r2SCAN molecular dynamics gives the recoil ejection of SiCl from the surface of initially bare Si(100), with buckled dimers (p(2×2)), then modified (added HCl: 3.4 per nm²) (kick along the outward normal to the group SiCl as a whole, which has 3 Si-Si bonds to the surface and whose Si lies 1.95 Å below the highest atom, 1.18 nm² cell at 0 K, one trajectory after a recoil of 10.13 eV) a SiCl restoring force (t = 111.53 fs) of 0.67 eV/Å and a SiCl restoring force (t = 142.33 fs) of 0.29 eV/Å.